Calculated properties

At the hybrid DFT (HSE06) level, P on Ge's site next to Sb on Si's site in zinc-blende SiGe (space group F-43m) (an ordered alloy, charge +1, spin 1/2, about C3v symmetry, nucleus: Sb with 3 Ge at 2.61 Å and 1 P at 2.76 Å, part of the defect, 2.76 Å from the atom with the most spin) shows a ¹²¹Sb nuclear quadrupole coupling constant of -128 MHz, a quadrupolar asymmetry parameter η$_Q$ of 0.00, a N↑ − N↓ in the atom's Voronoi cell of 0.226 electrons, a net s-electron spin within the atom's projector augmented-wave sphere of 0.069 electrons, a local p-channel spin population (PAW-sphere projection) of 0.093 electrons and a d-orbital spin population in the atom's PAW sphere of 0.002 electrons.
According to r²SCAN on HSE06 geometries, antimony incorporated on the hafnium sublattice (SbHf) in HZO (space group No. 7) (polar orthorhombic phase, Hf and Zr in alternate (001) planes, charge 0, spin 1/2, about C1 symmetry, nucleus: Sb with 6 O at 2.02 to 2.33 Å, part of the defect and with the most spin) (remark: this charge is never the stable one) has a ¹²¹Sb nuclear quadrupole coupling constant of -83.5 MHz and a N↑ − N↓ in the atom's Voronoi cell of 0.327 electrons.
According to r²SCAN on HSE06 geometries, antimony incorporated on the hafnium sublattice (SbHf) in zircon-type hafnium orthosilicate (charge -2, spin 1/2, about D2d symmetry, nucleus: Sb with 4 O at 2.25 Å, part of the defect and with the most spin) (remark: this charge is never the stable one) has a ¹²¹Sb nuclear quadrupole coupling constant of 1017 MHz and a N↑ − N↓ in the atom's Voronoi cell of 0.453 electrons.